Calculated properties

tetragonal ordered Cs₀.₅Rb₀.₅SrBi in P4mm, No. 99; LC-ωPBE; volume per atom 48.0 A^3/atom
ZnInGaTe2S2 in P1; r2SCAN+D3(BJ); volume per atom 26.7 A^3/atom
tetragonal La₂NbAsO₈ in I4̄m2, No. 119, (100) in-plane biaxial strain of +2%; GGA-PBEsol; volume per atom 16.0 A^3/atom
monoclinic FeRuRh₁₀ in C2/m, No. 12; PET-OMat-S (machine-learned potential) (remark: not the ground state); volume per atom 13.8 A^3/atom